Calculated properties

With r2SCAN, we obtain for SrMn2Sb2 (I41md) a largest atomic moment of 4.16 μB, a magnetisation of 0.00 T and a lead of parallel spins over the best other order of -308.8 meV per magnetic atom.
With HSE06, we obtain for perovskite RbVF3 a largest atomic moment of 2.29 μB, a magnetisation of 0.00 T and a lead of parallel spins over the best other order of -30 meV per magnetic atom.
Calculations on CrVO(PO4) (C2/c) with r²SCAN+rVV10 yield a largest atomic moment of 2.30 μB, a magnetisation of 0.00 T and a lead of parallel spins over the best other order of -224 meV per magnetic atom.
Calculations on EuGdO2Cl (C2/m) with PBE yield a largest atomic moment of 6.67 μB, a magnetisation of 0.00 T and a lead of parallel spins over the best other order of -38 meV per magnetic atom.
Calculations on Ba2FeO3 (P21/c) with r²SCAN+U yield a largest atomic moment of 3.18 μB, a magnetisation of 0.00 T and a lead of parallel spins over the best other order of -5 meV per magnetic atom.
With r2SCAN, we obtain for Li2CrO2 (Immm) a largest atomic moment of 2.82 μB, a magnetisation of 0.00 T and a lead of parallel spins over the best other order of -211 meV per magnetic atom.
With PBE, we obtain for cobalt pyroborate (P-1) a largest atomic moment of 2.48 μB, a magnetisation of 0.00 T and a lead of parallel spins over the best other order of -13 meV per magnetic atom.
With r²SCAN+rVV10, we obtain for perovskite rubidium copper trifluoride (I4/mcm) a largest atomic moment of 0.72 μB, a magnetisation of 0.00 T and a lead of parallel spins over the best other order of -56 meV per magnetic atom.